crystal, symmetry, case, functional, remark, ⁶⁹Ga isotropic hyperfine coupling [MHz], ⁶⁹Ga anisotropic hyperfine parameter b (A∥ = a + 2b) [MHz]
wurtzite gallium nitride, -, "Zn substituting for Ga (ZnGa), charge 0, spin 1/2, about Cs symmetry, nucleus: Ga with 4 N at 1.93 to 1.96 Å, 5.0 Å from the atom with the most spin, mean of 2 alike", PBEsol on HSE06 geometries, the isotropic part lacks core polarization, -12.4, 2.82
beta-Ga2O3, C2/m, "Al on Ga's site next to interstitial O, charge -1, spin 1/2, on the Ga site with 6 O at a mean 2.00 Å, about C1 symmetry, nucleus: Ga with 5 O at 1.86 to 1.99 Å, 1.99 Å from the atom with the most spin", HSE06, this charge is never the stable one; the isotropic part lacks core polarization, -81.5, -1.37